Computed values

ring-C6 adsorbed on Mo(321) (ring-C6: a ring of bare carbon atoms) was studied in rev-vdW-DF2, where its d(C_ads–Mo_surf), shortest equals 2.17 Å and its maximum C-C bond length within the adsorbate equals 1.51 Å.